Crystal, Space group, Case, Method, Remark, Defect formation enthalpy ΔH_f [eV]
ordered Cd0.25Zn0.75O, No. 156, "point defect V_Zn[0] (site 1 of 3), 32-atom cell, from the pure elements", PBEsol, -, 5.48
Al6P5As, No. 115, "point defect As_P[0] (site 3 of 3), 48-atom cell, from the pure elements", PBEsol, -, 0.32
Ni-Fe compound NiFe, No. 187, "point defect V_Fe[0], 36-atom cell, Ni-rich", PBEsol, -, 1.85
Ta5Si3 (pentatantalum trisilicide), No. 69, "point defect V_Si[0] (10-fold site), 32-atom cell, Si-rich", r2SCAN, -, 4.21
ordered Sn0.25Ge0.125Si0.625, No. 25, "point defect Si_Ge[0], 32-atom cell, from the pure elements", MACE-MPA-0 (machine-learned potential), -, 0.01
InAlAsP, No. 25, "point defect Li_i[0], 32-atom cell, from the pure elements", PBE, doubtful: it includes the strain energy of another functional's geometry, 0.46
In2AlNP2, No. 156, "point defect N_P[0] (next to 1 Al and 3 In), 24-atom cell, from the pure elements", LDA, doubtful: it includes the strain energy of another functional's geometry, -0.61
ordered Zr0.25Ti0.75N, No. 221, "point defect V_Ti[0], 32-atom cell, from the pure elements", LAK, doubtful: it includes the strain energy of another functional's geometry, 2.12
ordered Ge0.25Si0.75O2, No. 65, "point defect V_O[0] (site 3 of 3), 24-atom cell, from the pure elements", PBEsol, doubtful: it includes the strain energy of another functional's geometry, 6.44
SnGe4Si, No. 156, "point defect Cu_i[0], 54-atom cell, from the pure elements", PBE, doubtful, 1.21
magnesium indium aluminum oxide MgInAlO4, No. 74, "point defect V_O[0] (next to 2 Al, 1 In and 1 Mg), 28-atom cell, from the pure elements", PBE, doubtful: it includes the strain energy of another functional's geometry, 4.78
SiC, P63/mmc, "neutral Si vacancy, 48-atom cell, Si-rich", optB88-vdW, doubtful: it includes the strain energy of another functional's geometry, 1.00